Calculated properties

Calculations on a substitutional Pb impurity at the Ta site (Pb_Ta) (site 2 of 2) in Ta4SrO11 (#182) (1-in-8 replacement) with HSE (remark: doubtful) yield a net μ_spin per cell of 0.500 μ_B and a largest local spin magnetic moment μ_spin of 0.065 μ_B.
With rev-vdW-DF2, we obtain for In4TeSe2S (#10) a volume per atom of 30.8 Å³/atom.
With OFR2, we obtain for HfSiC2 (Pmc21) (remark: doubtful) a direction-averaged hole mass mh (harmonic mean) of 0.448 mₑ.
Calculations on a substitutional P impurity at the Sb site (P_Sb) (3-fold site) in Sb2AsSe2 (#12) (1-in-12 replacement) with MACE-MPA-0 (machine-learned potential) (remark: doubtful: it includes the strain energy of another functional's geometry) yield a substitution energy of 0.41 eV.
Calculations on a neutral Mg vacancy (next to 3 Rh) in Ba4Mg2RhCu (P-6m2) (32-atom cell) with r²SCAN yield a near-Fermi-level density of states (DOS, window half-width ≈ 0.4 eV) of 0.774 states/eV per atom.
Calculations on a substitutional Hf impurity at the Bi site (Hf_Bi) in Bi2SrO6 (#162) (1-in-6 replacement) with TM yield a substitution energy of -5.56 eV.
With HSE, we obtain for In6P4SbAs (#6) (remark: doubtful: it includes the strain energy of another functional's geometry) an energy of mixing ΔE_mix (reference states: In3P2As and In3P2Sb, both in space group Pmm2) of 1.061 meV atom⁻¹.
Calculations on Hf substituting for W (15-fold site) in W5Si3 (C2/c) (1 in 20) with HSE yield a substitution energy of -1.36 eV.
With TM, we obtain for a neutral Ru-on-Ta antisite defect (Ru_Ta) in FeRu2Ta (#225) (simulation box of 32 atoms) a near-Fermi-level density of states (DOS, window half-width ≈ 0.4 eV) of 0.708 states/eV per atom, a near-EF spin polarization of -21.03 %, a net μ_spin per cell of 37.96 μ_B and a largest local spin magnetic moment μ_spin of 3.242 μ_B.
Calculations on a neutral Cl vacancy in Cs2NbClI5 (I4mm) (36-atom cell) with GGA-PBEsol yield a near-Fermi-level density of states (DOS, window half-width ≈ 0.4 eV) of 0.787 states/eV per atom.
Calculations on Ga2Rh18La3Si10 (#5) (intermediate pair configuration) with HSE yield a near-Fermi-level density of states (DOS, window half-width ≈ 0.4 eV) of 0.276 states/eV per atom.
Calculations on S substituting for Ga (3-fold site) in FeGa3 (P42/mnm) (1 in 24) with PBEsol+DMFT yield a maximum long-time d-shell magnetic moment in the paramagnetic phase of 0.188 μ_B and a maximum short-time (τ = 0) d-shell moment of 1.684 μ_B.
Calculations on an Al3Pd2IrY3(10-10) slab (#189) (6.0 Å thick film) with HISS yield an E_vac − EF of 2.87 eV.
With HISS, we obtain for a neutral Mn vacancy in Na3Mn2SbO6 (C2/m) (48-atom cell) a calculated largest spacing between adjacent energy levels near the Fermi level of 3.001 eV, a calculated HOMO-LUMO gap of 3.001 eV, a net μ_spin per cell of 3 μ_B and a largest local spin magnetic moment μ_spin of 4.472 μ_B.
Calculations on a substitutional Ga impurity at the Zn site (Ga_Zn) (site 1 of 3) in SnZn4Ag3Sr2 (#21) (1-in-12 replacement) with MACE-MPA-0 (machine-learned potential) yield a substitution energy of -0.23 eV.
With r²SCAN, we obtain for a substitutional Pd impurity at the Al site (Pd_Al) (site 1 of 2) in D022 Al3Nb (#139) (1-in-27 replacement) a lattice parameter along the a axis of 3.842 Å, a c-axis lattice parameter of 8.578 Å, a mean dopant-site bond length (CN = 12) of 2.817 Å and a ΔV_atom/V_atom of 0.393 %.
With EAM (force field), we obtain for Pt2Mo2TiTa3 (#107) a VRH shear modulus G of 62.34 GPa, a Hill-averaged Young's modulus of 169.0 GPa, a frequency of the highest optical mode at Γ in the computed cell of 246.0 1/cm, a Poisson's ratio νH in the Hill approximation of 0.356, a longitudinal sound velocity vl (polycrystalline) of 4.398 km s⁻¹ and an aggregate shear-wave velocity VS of 2.082 km s⁻¹.
With r²SCAN+SOC, we obtain for a neutral Mg-on-Y antisite in Mg2YSnN (P4/mmm) (30-atom cell, from the pure elements) (remark: doubtful: it includes the strain energy of another functional's geometry) a defect formation enthalpy ΔHf of 2.12 eV.
With GGA-PBEsol, we obtain for Ti4SiC2 (#63) a heat of formation of -0.86 eV atom⁻¹.
Calculations on MnZnSnAgSe4 (#5) with GGA-PBEsol yield a near-Fermi-level density of states (DOS, window half-width ≈ 0.4 eV) of 0.210 states/eV per atom, a near-EF spin polarization of -14.96 % and a largest local spin magnetic moment μ_spin of 3.946 μ_B.
With GGA-PBEsol, we obtain for LaZn3Ge (Fmm2) a bulk modulus of 84 GPa.
Calculations on La6C2BiSb (#225) with r²SCAN+SOC yield a near-Fermi-level density of states (DOS, window half-width ≈ 0.4 eV) of 0.692 states/eV per atom and an energy of mixing ΔE_mix (reference states: La3CSb and La3CBi, both in space group Pm-3m) of 0.842 meV atom⁻¹.
With mBEEF, we obtain for a CoNb(010) slab (#62) (5.9 Å thick film) an E_vac − EF of 4.49 eV.
With r²SCAN+rVV10, we obtain for a CuScSrTe3(110) slab (#63) (4.0 Å thick film) a calculated lowest direct bandgap of 0.971 eV.